Task: estimate the DFT (r2SCAN) result for trigonal SrCoPdO6 [P-31m] (+2% uniaxial strain along [0001]).
Answer: mean transverse strain -0.457 %

Q: What does hybrid DFT (HSE06) give for TaTi2Si3C6 [P3m1] (remark: doubtful: it includes the strain energy of another functional's geometry)?
A: The energy of formation is -0.08 eV/atom.

Q: What does optB88-vdW give for HfZr2SnTe8 [P2/m]?
A: The density of states within about 0.4 eV of the Fermi level is 0.365 states/eV per atom.

Q: What does DFT (PBEsol) give for monoclinic Pd6Pt [C2/m]?
A: The volume is 14.6 Å³/atom.

Q: What does HSE06+D3(BJ) give for rhombohedral ordered Hf0.75Zr0.25S2 [R-3m] (on the lattice of Hf3VS8)?
A: The calculated band gap is 1.22 eV.

Task: estimate the SevenNet-l3i5 (machine-learned potential) result for a sheet of TiSSe (+1% uniaxial strain in its plane, at right angles to a shortest lattice vector).
Answer: lowest optical phonon at the zone centre (negative if imaginary) 109.2 cm⁻¹

Q: What does optB88-vdW give for rhombohedral GaBPAs [R3m]?
A: The volume is 17.8 Å³/atom.

Task: estimate the AM05 result for tetragonal Zr4NiIn [P4/mcc] (at 6 GPa).
Answer: calculated band gap 0.00 eV

Q: What does r²SCAN+D3(BJ) give for cubic Ne (neon) [Fm-3m]?
A: The mean electron mass is 0.76 m_e.
Experimentally, Ne (solid, Fm-3m) has an electron mass of 0.5 m_e (from Wannier series of methyl iodide impurity, impurity absorption spectra).

Q: What does DFT (r2SCAN) give for tetragonal CeRu2P2 [I4/mmm]?
A: The energy of formation is -1.10 eV/atom.

Task: estimate the DFT (PBEsol) result for tetragonal LaPt2Zn2 [I4/mmm].
Answer: bulk modulus 119 GPa

Task: estimate the SevenNet-0 (machine-learned potential) result for ZrNiZnSi2 [I-4m2].
Answer: elastic constant C44 53.10 GPa, Poisson's ratio (Hill average) 0.378, longitudinal speed of sound in a polycrystal 6.040 km/s, transverse speed of sound in a polycrystal 2.672 km/s and elastic Debye temperature 366.3 K